DFT results

## substitutionally Ti-doped Σ5 (210)[001] symmetric tilt GB in fcc Cu, one Ti atom per 0.14 nm² of boundary, pulled along its normal at 0 K with the lateral lattice held, 30-site bicrystal 3.6 Å across at its narrowest with boundaries 12 Å apart
DFT (PBEsol) results
remark: not checked against measurements; a rearranged structure's, as its atoms slid first; usually a few % past an instability
ideal tensile strength σ_max (peak normal stress): 18.9 GPa

## pre-reaction complex of the gas-phase ligand exchange In(CH3)Cl2 + Al(CH3)3 → In(CH3)2Cl + Al(CH3)2Cl, singlet
ωB97X-D3(BJ) results
In-Cl bond length (bond that breaks during the reaction): 2.32 Å
Mayer bond order of the In–Cl bond broken in the reaction: 0.99
Al-C bond length (bond that breaks during the reaction): 2.20 Å
Mayer bond order of the Al–C bond broken in the reaction: 0.55
d(In–C) for the bond formed by the reaction: 2.28 Å
Mayer bond index of the In-C bond that the reaction creates: 0.58